DFT results

Task: estimate the r²SCAN result for Rb2Gd4Pd2O9 (C2/m).
Answer: largest atomic moment 6.85 μB, magnetisation 0.00 T and lead of parallel spins over the best other order -3 meV per magnetic atom

Task: estimate the r²SCAN result for TaTc (Pm-3m).
Answer: formation energy -0.58 eV/atom

Q: What does r2SCAN+rVV10 give for kesterite Cu2ZnSiTe4?
A: The density is 5.80 g/cm³ and the cohesive energy is 3.31 eV/atom.
Experiment gives Cu2ZnSiTe4 (tetragonal) a density of 5.795 g/cm³ (from X-ray cell).

Task: estimate the r2SCAN+U result for Ca2Mn3O8 (C2/m).
Answer: calculated least direct gap 2.15 eV

Task: estimate the G0W0@r2SCAN result for Dy2CdS4 (Fd-3m) (remark: 4f levels left out).
Answer: least direct gap by G0W0 from r2SCAN 2.58 eV and excess of the least direct gap over the band gap by G0W0 from r2SCAN 0.00 eV
As measured, Dy2CdS4 (Fd-3m) has a band gap of 2.5 eV (spinel, another study gives 1.20 eV).

Task: estimate the r2SCAN fit to orders, mean field result for ZnCr2Se4 (Fd-3m).
Answer: mean-field Curie temperature by the fit to orders 193 K

Task: estimate the r²SCAN result for Cu2TiBr6 (P-3).
Answer: formation energy -0.88 eV/atom

Q: What does r²SCAN give for CaBe2Ge2-type SrPt2As2?
A: The magnetic moment is 0.00 μB/atom.

Task: estimate the HSE06 result for CsLa2CuSe6 (C2/c).
Answer: calculated least direct gap 1.61 eV

Q: What does DD-r2SCANH with spin-orbit coupling give for La3BN4 (R-3c)?
A: The excess of the least direct gap over the band gap by DD-r2SCANH is 0.00 eV.

Q: What does r2SCAN+U give for LaFeIrO6 (P312)?
A: The formation energy is -1.93 eV/atom.

Q: What does HSE06 give for Tl4BaSnTe4 (R-3m)?
A: The calculated band gap is 1.03 eV.

Task: estimate the r2SCANh result for CsLu3O5 (C2/m).
Answer: calculated band gap 3.61 eV

Task: estimate the PBE disordered spins, mean field result for FeB-type manganese monoboride (Pnma) (transition: Curie).
Answer: mean-field Curie temperature from disordered spins 782 K

Q: What does r²SCAN give for ThPb (Amm2)?
A: The density is 11.78 g/cm³, the energy above competing phases is 80 meV/atom, the cohesive energy is 4.78 eV/atom and the states at Fermi level is 0.71 per eV per atom.
As measured, ThPb (tetragonal, related to α-ThSi2, I41/amd) has a density of 12.51 g/cm³ (X-ray density, X-ray powder diffraction).

Task: estimate the r²SCAN result for YbZnSi (P63/mmc).
Answer: bulk modulus 63 GPa

Q: What does HSE06 give for Li2AuF5 (I4/mcm)?
A: The calculated least direct gap is 4.00 eV and the density is 4.19 g/cm³.

Task: estimate the r²SCAN result for Cu2MnFeS4 (Pmn2_1).
Answer: largest atomic moment 3.87 μB, magnetisation 0.01 T, size of the spin polarisation at Fermi level 9 % and lead of parallel spins over the best other order -168.5 meV per magnetic atom

Q: What does r2SCAN+rVV10 give for Bi2IBr (C2/m)?
A: The volume is 38.1 Å³/atom.

Task: estimate the r2SCAN+U+rVV10 result for FeCrBr4 (P21212).
Answer: density 4.62 g/cm³

Q: What does PBE give for ThUHg6 (P4/mmm)?
A: The volume is 25.8 Å³/atom.

Task: estimate the HSE06 result for NaAuF6 (R-3).
Answer: calculated least direct gap 4.54 eV

Task: estimate the r²SCAN result for Li3Mn2P2F (I4mm).
Answer: calculated least direct gap 1.19 eV

Task: estimate the r²SCAN result for Li3MnN2 (Ibam).
Answer: density 2.93 g/cm³ and cohesive energy 3.43 eV/atom
As measured, Li3MnN2 (cubic, CaF2-type superstructure) has a density of 3.07 g/cm³ (X-ray diffraction).

Q: What does r2SCANh give for BeAl2S4 (Pnma)?
A: The formation energy is -1.24 eV/atom.

Q: What does r²SCAN give for BaLaLuBe2O6 (Cm)?
A: The volume is 13.1 Å³/atom.

Q: What does r2SCAN+rVV10 give for CuFeI4 (I-4)?
A: The density is 5.00 g/cm³, the energy above competing phases is -22 meV/atom and the cohesive energy is 2.77 eV/atom.

Task: estimate the r2SCAN+U result for MnTiO4 (P-42_1m).
Answer: volume 9.9 Å³/atom

Task: estimate the r²SCAN result for GdPd2PtB (P4mm).
Answer: shear modulus 50 GPa and Young's modulus 136 GPa

Task: estimate the r2SCAN+rVV10 with independent particles and G0W0's gap, at 589 nm result for Cs5Na3Br8 (Pmmm) (gap: G0W0, wavelength: 589, thickness: 500).
Answer: refractive index at 589 nm, if that lies below the direct gap 1.61 and birefringence at 589 nm, if that lies below the direct gap 0.002

Q: What does PBE give for Mg2AuIn2 (Cmmm)?
A: The shear modulus is 13 GPa and the Young's modulus is 37 GPa.

Task: estimate the r²SCAN result for RuNbO4 (Pc).
Answer: calculated band gap 0.31 eV